Calculated properties

compound, system, theory, remark, "log10 of the site-normalized net reaction rate in s⁻¹ at 150 °C, with competing channels neglected", "log10 of the site-normalized net reaction rate in s⁻¹ at 250 °C, with competing channels neglected", "log10 of the site-normalized net reaction rate in s⁻¹ at 350 °C, with competing channels neglected", "log10 of the site-normalized net reaction rate in s⁻¹ at 450 °C, with competing channels neglected"
methylated amorphous SiO2 with 2.8 Si-CH3/nm² and 1.4 OH/nm² (model of SiOCH), "reaction OH* + pyrrole → NC4H4* + H2O, A = 1.45 nm², P = 10 Pa", transition-state theory on optB88-vdW//r2SCAN+rVV10, r2SCAN+rVV10 missed its lab check on sticking probabilities; one patch of a glass that a learned potential made; the slab may have a lower form, -14.6, -11.8, -10.0, -8.6